Computed values

solution-phase equilibrium [Pb(C2H4NO2)(H2O)3]⁺ ⇄ [Pb(C2H4NO2)(OH)(H2O)] + H⁺ + H2O (solvent: water), ligand, in any protonation state: glycinate by DLPNO-CCSD(T)/CBS//B3LYP-D4 plus ωB97M-V/SMD solvation with no outer waters and a literature proton hydration energy (remark: the same calculation in ωB97M-V/SMD missed its lab check; the method's mean absolute error on like measurements is 4.4 log units) -> pKa at 25 °C 7.4